Computed values

crystal	space group	system	functional	remark	result	expt.
VMoS₂Te₂	P3m1, #156	-	r2SCAN+rVV10	-	D(E) averaged from about 0.2 eV below to about 0.2 eV above E_F 0.155 states/eV per atom; spin polarization around the Fermi energy -45.30 %; largest atomic spin magnetic moment 0.938 μ_B	-
W₂CoNi	Pmmm, #47	-	GGA-PBEsol	-	formation energy from the elements 0.0 eV per atom	-
Mn₂AlSb	P2₁, #4	-	DFT-LDA	-	computed energy gap 0.0 eV	-
ordered Si₂.₅Ge₀.₅N₄	Cc, #9	-	DFT-LDA	-	directional harmonic mean hole mass ⟨1/m_h*⟩⁻¹ 1.391 m_e	-
InAlN2	P3m1	-	GW (G0W0@PBE)	-	computed E_g (direct) 1.508 eV	Al0.5In0.5N (alloy, wurtzite, P63mc): optical gap = 2.56 eV (film, sputtered on sapphire, degenerate n-type 10^20-10^21 cm-3, Burstein-Moss shifted)
SiO₂	Fd3̄m, #227	+1.2% uniaxial strain along [001]	PET-OMat-S (machine-learned potential)	-	E_strained − E_unstrained 0.676 meV/atom; axial stress under uniaxial loading (tensile positive) 1.041 GPa	-
ThB₆	Pm3̄m, #221	-	r²SCAN	-	D(E) averaged from about 0.2 eV below to about 0.2 eV above E_F 0.217 states/eV per atom	-
ordered Sn₀.₂₅Si₀.₇₅	P3m1, #156	at 2 GPa	GGA-PBEsol	-	cell parameter a 3.980 Å; unit-cell parameter c 6.619 Å; theoretical density 3.711 g/cc; ⟨d_NN⟩ 2.399 Å; shortest Sn–X distance (X in the first shell) 2.505 Å; d_max from Sn to its first coordination shell 2.572 Å	-
VCl3	R-3	+1.5% biaxial strain in the (0001) plane	DFT-LDA	not the ground state	magnetic moment 0.0 μB/atom	-
AgPF₄	Cmmm, #65	-	GGA-PBE	-	computed E_g (direct) 1.979 eV	-
Ta3WC4	R-3m	-2% uniaxial strain along [0001]	rev-vdW-DF2	-	computed energy gap 0.0 eV	-
ordered Cd₀.₈Hg₀.₂Se	I4̄m2, #119	-	r²SCAN	-	cell volume per atom 29 Å³ per atom	-